substitutional Be on the Zr site in amorphous Ni50Zr50, unweighted average over sites | DFT-r2SCAN (remark: a learned potential made the glass) | μ(Be) 0 μ_B | d_min(Be–X), X = any neighbouring atom 2.33 Å